SnSbAs₂ in Cm
functional: DFT (LDA)
calculated band gap: 0.00 eV

Cu₄MnSe₄ in I4̄2m, at 16 GPa
functional: hybrid DFT (HSE06)
calculated band gap: 0.00 eV